Calculated properties

methylated amorphous SiO$_{2}$ with 2.8 × 10¹⁴ Si-CH$_{3}$/cm² and 1.4 × 10¹⁴ OH/cm² (SiOCH model), reaction CoCp(CO)2 → Co(C5H5)(CO)* + CO (CoCp(CO)2 = dicarbonyl(cyclopentadienyl)cobalt) at a full inhibitor layer of bis(dimethylamino)dimethylsilane (bound by SiMe2(NMe2)2 + H* → SiC4H12N* + C2H7N; 0.7 per nm²), 1.45 nm² supercell by optB88-vdW//r2SCAN+rVV10 (remark: not checked against measurements; one patch of a glass that a learned potential made; the slab may have a lower form) => transition-state energy referenced to the reactants at infinite separation 1.72 eV, barrier height measured from the adsorbed state 2.46 eV, E$_{TS}$(inhibited) − E$_{TS}$(uninhibited), each at its best site 0.70 eV, ΔE$_{r}$ for forming the adsorbed products from the non-interacting reactants 1.53 eV, reaction energy between isolated reactants and isolated products 1.72 eV